Formula & Case & Functional & Remark & Si 2p core-level shift relative to the same atom in the defect-free structure [eV] & Initial-state Si 2p binding energy shift relative to the same atom in the defect-free structure [eV] & Contribution of final-state screening to the silicon 2p XPS shift compared with the same atom without the defect [eV] \\
\hline
SiO2/Si(110) & Si atom (bonded to 4 Si at 2.36 to 2.52 Å; 3.5 Å from the defect's centre; 8.5 Å into the Si from the interface) at a Si vacancy (charge 0; 6.7 Å into the Si from the interface) in a stack & PBEsol ΔSCF on HSE06 geometries & atoms' shifts narrowly missed their lab check; one small model of the interface; the frozen core made Si's shifts 12% too large in test molecules & 0.13 & 0.28 & -0.15 \\